DFT results

At the PBE0-D3(BJ)//ωB97X-D3(BJ) level, the gas-phase oxidative addition Rh(MeCp) + H2O → RhH(MeCp)(OH) (remark: the same calculation in ωB97M-V missed its lab check on activation energies) shows an activation enthalpy at 298 K relative to the separated reactants on the triplet surface of 34.8 kJ mol⁻¹.
At the r2SCAN on r2SCAN+rVV10 geometries level, a substrate-free ZrO2 film 6 cation layers thick, cut parallel to the (110) plane of the tetragonal P42/nmc crystal (Miller indices referred to a 3.6 × 3.6 × 5.2 Å cell, 1 NH3 adsorbed per 26 Å² surface cell on each side) (remark: not checked against measurements; it may have no barrier to the lower form; sensitive to the arrangement of H; only metastable) shows an abs. face-to-face vacuum-level offset of 0.05 eV.